Computed values

r²SCAN+rVV10 with HSE06 band edges run on Be2MgTe3 (Cc, no. 9), native magnesium interstitial, in the growth that favours it most finished: energy of defect formation with the Fermi level at the gap centre = 2.70 eV
r²SCAN with HSE06 band edges run on pseudowollastonite (calcium metasilicate) (C2/c, no. 15), oxygen monovacancy, site 8f at 0.15 0.15 0.19, in the growth that favours it most (remark: further charges may be stable) finished: formation energy in the +1 charge state with the Fermi level at the valence band maximum = -1.98 eV, formation energy in the 0 charge state with the Fermi level at the valence band maximum = 1.06 eV
RPA+ on HSE06's orbitals run on SrTiO3 (STO), ruthenium diffusing interstitially, tetragonal, singly positive, unpaired electrons: 1 (remark: The search reached its limit of time before it had tried every likely hop, so a lower path is likelier than usual; The lowest form's or the saddle's largest moves, in the smaller cell and then in HSE06, add up to over 0.8 Å, so HSE06's value is less sure; HSE06's gap at that k-point is only 0.26 eV in one structure, and the RPA is unsure at small gaps; The program warned of gap_may_close and lost_moment; this method missed its lab check) finished: E_mig for diffusion in three dimensions = 1.93 eV
r²SCAN with HSE06 band edges run on MgO6Pd2Pt (Cmmm, no. 65), oxygen monovacancy, site 8p at 0.21 0.37 0, in equilibrium with the phases into which the crystal would decompose finished: formation energy in the 0 charge state with the Fermi level at the valence band maximum = 1.57 eV, formation energy in the -1 charge state with the Fermi level at the valence band maximum = 1.73 eV, formation energy in the -2 charge state with the Fermi level at the valence band maximum = 2.63 eV
r²SCAN run on D019 Fe3Ge(0001) (P63/mmc, no. 194), top layer Fe3Ge, then Fe3Ge finished: tensile surface stress τ averaged over in-plane directions = 2.9 N/m
r²SCAN run on Mn5Si(001) (Cmmm, no. 65), top layer Mn2Si, then 3 Mn finished: E_vac − EF = 4.2 eV
r²SCAN+U run on MoO6Sn2 (P42/mnm, no. 136), single Mo ↔ Sn site swap, charge: 0 finished: swap energy ΔE_swap for two nearby atoms = -0.10 eV
r²SCAN run on Cu2CdSiTeSe3 (Cm), (001) surface, ending in half a plane of Cu over 2 Se, from the bulk band edges finished: EA = 4.2 eV
r²SCAN+rVV10 with HSE06 band edges run on WMoS4 (P-3m1), S on Mo's site (remark: further charges may be stable) finished: acceptor ionization energy (-/0) = 0.70 eV, transition level ε(-/0) measured down from the CBM = 0.65 eV, transition level ε(2-/-) measured from the VBM = 0.97 eV, transition level ε(2-/-) measured down from the CBM = 0.38 eV
r²SCAN+rVV10 run on TaNbS4 (Pm) finished: monolayer electron affinity = 5.95 eV, layer thickness between outermost atomic planes = 3.14 angstrom, monolayer strain on release from the crystal = 0.0 %, interlayer spacing in the crystal = 6.15 angstrom, minimum interatomic separation between neighbouring layers = 3.57 angstrom
r²SCAN+rVV10 run on Y2CoC (Immm) finished: layer exfoliation energy = 120.6 meV/Å^2, exfoliation energy = 387 meV/atom, single-layer electronic density of states at the Fermi energy = 0.69 per eV per atom, work function of the layer = 3.47 eV, monolayer total magnetic moment = 2.07 μB per formula unit
HSE run on LuOBr (P4/nmm) finished: computed 1L band gap = 5.82 eV